In experiments on WO3 (P21/c), the density is 7.16 g/cm³ (specific gravity). Calculations on tungsten trioxide (WO3) [P6, #168] with r²SCAN+U yield a density of 6.80 g/cm³ and an energy above competing phases of 6 meV/atom.
Calculations on K2Ag3S2I [R-3m] with DFT-r2SCAN yield a density of 3.86 g/cm³, an energy above competing phases of 40 meV/atom and a cohesive energy of 2.95 eV/atom.
Calculations on the magnesium titanium tantalum nitride Mg4Ti2Ta3N9 [C2/m, #12] with DFT-r2SCAN yield a density of 7.84 g/cm³, an energy above competing phases of 61 meV/atom, a cohesive energy of 6.04 eV/atom and a states at Fermi level of 0.28 per eV per atom.
Calculations on the lanthanum cobalt nitride LaCoN [P4_2/mmc, #131] with DFT-r2SCAN yield a density of 7.05 g/cm³, an energy above competing phases of 172 meV/atom, a cohesive energy of 5.33 eV/atom and a states at Fermi level of 0.26 per eV per atom.